Simulation summary

The (101̄0) facet of Pd₅Ni [R32, No. 155] (4.0 Å thick film) was studied in vdW-DF2, where its workfunction equals 4.71 eV.